First-principles data

formula  symmetry  system  functional  result
Sc2NiZnSi2  Pmm2, No. 25  -  PET-OMat-S (machine-learned potential)  minimum optical phonon frequency ω_min at the Γ point (imaginary modes negative) 112.6 cm^-1
Pd2Au2Al  I4/mmm  -  PET-OMAD-S (machine-learned potential)  minimum optical phonon frequency ω_min at the Γ point (imaginary modes negative) 73.39 cm^-1
MnRe3Ga4Si4  I4mm  +3% uniaxial strain along [110], other dimensions held  DFT-r2SCAN  minimum optical phonon frequency ω_min at the Γ point (imaginary modes negative) 98.76 cm^-1
YZrF6  Fm-3m, No. 225  uniaxial strain ε = +0.5% along [110]  PET-OMAD-S (machine-learned potential)  minimum optical phonon frequency ω_min at the Γ point (imaginary modes negative) 34.24 cm^-1
Y3InO  Pm-3m  -  WC  minimum optical phonon frequency ω_min at the Γ point (imaginary modes negative) 113.5 cm^-1
Ti4GaSiN2  P-6m2, No. 187  -  DFT-PBEsol  minimum optical phonon frequency ω_min at the Γ point (imaginary modes negative) 108.1 cm^-1; e-ph resistivity at room temperature (I ∥ ab) 18.83 μΩ-cm; c-axis ρ_e-ph at room temperature 41.15 μΩ-cm; electron-phonon interaction constant lambda 0.341; electron mean free path at room temperature 6.285 nm
Pt3P2  P-4m2, No. 115  -  DFT-PBEsol  minimum optical phonon frequency ω_min at the Γ point (imaginary modes negative) -34.84 cm^-1
B11 TiAg  P4/nmm  +3.6% shear strain between [100] and [001]  DFT-HSE06  minimum optical phonon frequency ω_min at the Γ point (imaginary modes negative) 83.35 cm^-1
Mo3Mn  Cmmm, No. 65  -  DFT-r2SCAN  minimum optical phonon frequency ω_min at the Γ point (imaginary modes negative) 112.2 cm^-1
CsK2AsO4  I-42m, No. 121  P = 10 GPa  DFT-PBEsol  minimum optical phonon frequency ω_min at the Γ point (imaginary modes negative) 39.96 cm^-1; average electronic part of the relative permittivity 2.986; isotropically averaged refractive index n(λ → ∞) 1.728; linear birefringence (e-ray index minus o-ray index) -0.008
MgBeSn2P2As2  P1, No. 1  -  PET-OMat-S (machine-learned potential)  minimum optical phonon frequency ω_min at the Γ point (imaginary modes negative) 77.02 cm^-1
KCs2P  Fm-3m, No. 225  -  DFT-r2SCAN  minimum optical phonon frequency ω_min at the Γ point (imaginary modes negative) 52.75 cm^-1
strontium orthostannate  Cmce, No. 64  (100) in-plane biaxial strain of -1%  DFT-HSE06  minimum optical phonon frequency ω_min at the Γ point (imaginary modes negative) 17.46 cm^-1
ordered Mg0.25Zn0.75Se0.75Te0.25  Pmm2, No. 25  -  DFT-HSE06  minimum optical phonon frequency ω_min at the Γ point (imaginary modes negative) 50.62 cm^-1
Sc2HfIn3  P4/mmm  -  DFT-PBEsol  minimum optical phonon frequency ω_min at the Γ point (imaginary modes negative) 65.31 cm^-1; e-ph resistivity at room temperature (I ∥ ab) 19.24 μΩ-cm; c-axis ρ_e-ph at room temperature 42.95 μΩ-cm; electron-phonon interaction constant lambda 0.224; electron mean free path at room temperature 6.901 nm
FeNbF6  Fm-3m  +0.5% biaxial strain in the (001) plane  DFT-PBEsol  minimum optical phonon frequency ω_min at the Γ point (imaginary modes negative) 44.25 cm^-1